Within PBEsol ΔSCF on r2SCAN+rVV10 geometries, a Zr atom (in C7H12NOZr; bonded to O, N and 5 C, and to O of the surface) of the adsorbed product of the step O-Zr(C5H5)(NMe2)2* + H2O → O-Zr(C5H5)(NMe2)(OH)* + HNMe2 (earlier: ZrCp(NMe2)3 binds at O-H and loses NMe2 as HNMe2) on a-Ta2O5 with OH coverage of 4.7 nm⁻² (at a coverage of 0.79/nm²) (remark: not checked against measurements; one small patch, and a learned potential made the glass; the surface is metastable, as it has a lower form; the product may have lower forms; less sure for a transition metal in a compound) is found to have a Zr 3d5/2 chemical shift relative to Zr bonded to 3 N and 5 C in gaseous cyclopentadienyltris(dimethylamido)zirconium of 0.37 eV. Within r2SCAN ΔSCF on r2SCAN+rVV10 geometries, a surface Zr atom (bonded to 6 O, and to S of the adsorbate; 1.1 Å below the adsorbate-free surface's top heavy atom) beside intact adsorbed BuSH on clean m-ZrO2(-111) (at a coverage of 0.75/nm²) (remark: its lab check passed, but had no case like this; at best metastable, as a reacted form is lower; less sure for a transition metal in a compound) is found to have a Zr 3d5/2 CLS relative to the substrate component of 0.07 eV, an initial-state term of ΔEB(Zr 3d5/2) relative to the substrate line of 0.12 eV and a ΔBE_final(Zr 3d5/2) vs. substrate peak of -0.05 eV.